Within PET-OMat-S (machine-learned potential), PbSn4CdSe6 (#10) is found to have a bulk elastic modulus of 47 GPa.
In2GaS (Cmcm) (-3% biaxial strain in the (010) plane) was studied in r2SCAN meta-GGA, where its longest S bond length in the first coordination shell equals 2.908 angstrom and its ε⊥ (normal to the (010) plane) equals 3.250 %.
Ge2H12B2N2 (P21/c) (at 2 GPa) was studied in rVV10, where its electron band mass equals 0.60 m₀.
Within vdW-DF3-opt2, AuCu I (+1.6% [110] uniaxial strain) (remark: doubtful) is found to have an avg. Fermi velocity vF of 10.04 10⁵ m/s.